Computed values

## activated complex in the gas-phase protolytic reaction between W(CH₃)₄(OH)₂ and H₂O that yields W(CH₃)₃(OH)₃ and CH₄, singlet path
ωB97X-D3(BJ) results
length of the breaking W–C bond: 2.45 Å
W–C Mayer BO (bond being broken): 0.50
length of the breaking H–O bond: 1.25 Å
H–O Mayer BO (bond being broken): 0.45
interatomic distance R(W-O) of the incipient bond: 2.23 Å
Mayer bond index for the forming W-O bond: 0.48

## barrier-top structure of the gas-phase ligand exchange W(CH₃)₆ + SiH₃N(CH₃)₂ → W(N(CH₃)₂)(CH₃)₅ + SiH₃CH₃, singlet path
ωB97X-D3(BJ) results
length of the breaking W–C bond: 2.44 Å
W–C Mayer BO (bond being broken): 0.50
length of the breaking Si–N bond: 1.91 Å
Si–N Mayer BO (bond being broken): 0.68
interatomic distance R(W-N) of the incipient bond: 2.24 Å
Mayer bond index for the forming W-N bond: 0.49

## the transition state of the gas-phase ligand exchange WH(CH3)5 + AlH3 → WH2(CH3)4 + AlH2(CH3), singlet path
ωB97X-D3(BJ) results
length of the breaking W–C bond: 2.27 Å
W–C Mayer BO (bond being broken): 0.84
length of the breaking Al–H bond: 1.71 Å
Al–H Mayer BO (bond being broken): 0.39
interatomic distance R(W-H) of the incipient bond: 1.81 Å
Mayer bond index for the forming W-H bond: 0.53